DFT results

When Hf-site Pd (Pd<sub>Hf</sub>) in monoclinic hafnium dioxide (spin-polarized, total moment 1 μB at charge state -1 and 0 μB at charge state -2, not the lowest-energy structure but a metastable one at charge state -1) is calculated with r²SCAN (remark: a lower electronic state was found; the host also self-traps holes; such energies were too low in their lab check), the vertical transition energy for radiative hole capture, initial charge state -2 is 0.57 eV and the vertical valence-band-to-defect transition energy, initial charge -1 is 3.14 eV. We ran r²SCAN on a vacancy of La in hexagonal La2O3 (space group P-3m1) (net spin 1 μB at charge 0 and 0 μB at charge -1, in a metastable form at charge 0) (remark: the same atoms are lower as another defect; such energies were too low in their lab check) and found that its vertical transition energy for radiative electron capture, initial charge state 0 is 3.68 eV. We ran HISS on a carbon–silicon divacancy (V<sub>C</sub>–V<sub>Si</sub>) in 4H-carborundum (Si on h and C on k, m = 2 μB at charge 0, m = 1 μB at charge -1, q = -1 in a metastable configuration) (remark: the spin is unsure; such values missed their lab check) and found that its vertical transition energy for radiative electron capture, initial charge state 0 is 0.89 eV, its vertical absorption energy for exciting an electron from the defect at charge -1 to the conduction band is 1.72 eV, its vertical transition energy for radiative hole capture, initial charge state -1 is 1.96 eV and its vertical valence-band-to-defect transition energy, initial charge 0 is 2.79 eV. When an oxygen divacancy (V<sub>O</sub>–V<sub>O</sub>) in β-gallia (first O site 3-coordinate by Ga, mean 1.91 Å, second O site 4-coordinate by Ga, mean 2.01 Å, spin-only moments 1 μB (charge +3) and 0 μB (charge +2), charge +2 in a higher-lying local minimum) is calculated with r²SCAN (remark: one charge is never the lowest (negative U); the pair isn't bound at some charges; such energies were too low in their lab check), the vertical transition energy for radiative electron capture, initial charge state +3 is 0.90 eV.